Computed values

cubic O₃Y₂, Ge_{Y}–N_{O} pair, charge -2, C1 symmetry by r2SCAN → bond length N-Ge (at the defect) 1.853 Å, net spin moment 0 μB